* amorphous InGaZnO4, Zn atom (bonded to 4 O; 3.45 Å from the defect) at an O vacancy (charge +2; the missing O was bonded to 1 In, 1 Ga and 1 Zn; nearest metals Ga at 2.1 Å, Zn at 2.1 Å, In at 2.5 Å, Ga at 3.0 Å and Zn at 3.4 Å): r²SCAN (remark: not checked against measurements; a learned potential made the glass; without the cell's charged background, about 0.2 eV higher per unit of positive charge; with the core hole its sign may differ) Zn 1s binding energy shift in the initial-state approximation, relative to the Zn mean in the pristine film -0.43 eV, initial-state Zn 1s core-level shift (CLS) from the same atom's binding energy in the pristine structure 0.09 eV
* alpha-quartz silica, V_Si defect, M_tot = 1 μ_B at q = -3, M_tot = 0 μ_B at q = -4, metastable state at q = -3: r²SCAN (remark: an unsure charge correction; less sure for a partly filled level) generalized coordinate change ΔQ, charge states -3/-4 1.41 amu^½ Å, largest atom displacement on changing charge state, -3/-4 0.11 Å